Simulation summary

| Formula | Space group | Functional | Volume [Å³/atom] |
|---|---|---|---|
| orthorhombic Ag<sub>5</sub>MgY<sub>6</sub> | #71 | r2SCAN | 24 |
| monoclinic NbBaTl<sub>2</sub>Cl<sub>8</sub> | #10 | r2SCAN+rVV10 | 30 |